{"formula": "reduced-density amorphous InGaZnO4 (ρ = 5.24 g cm⁻³)", "case": "Ga atom (bonded to 4 O at 1.82 to 1.88 Å), sample 4, generated by quenching, no defect introduced", "xc": "r²SCAN with semicore states", "remark": "such values missed their lab check; a learned potential made the glass", "quadrupole coupling C_Q of ⁷¹Ga [MHz]": 16.0}